DFT results

We ran r²SCAN+U on Cs2LiMnO4 (Cmc2_1) and found that its decomposition energy per O2 released is 3.74 eV per molecule and its first-step weight loss due to O2 release is 1.6 %.

When Li2Fe4O7 (P2_1) is calculated with r²SCAN+U, the E_f is -1.78 eV/atom.